DFT results

Task: estimate the r2SCAN+rVV10 result for the etch step (*O)3Si(OCH3) + HCl(g) → (*O)3SiCl + CH3OH(g) (HCl replacing OCH3) on α-cristobalite SiO2(101) with 4.9 OCH3 per nm² (1.63 nm² cell) (remark: not checked against measurements).
Answer: adsorption energy E$_{ads}$ before reaction (negative = exothermic) -0.37 eV, reaction energy from separated reactants to separated products 0.29 eV, energy of reaction for the most favourable site examined, with reactants and products at infinite separation 0.23 eV, reaction energy before product desorption (relative to isolated reactants) -0.12 eV and energy required to desorb the volatile reaction product 0.42 eV